{"compound": "CoNi", "space_group": "I4_1/amd", "method": "r2SCAN", "ε_2^inter(3 eV)": 15, "ε_2^inter(5 eV)": 3.9}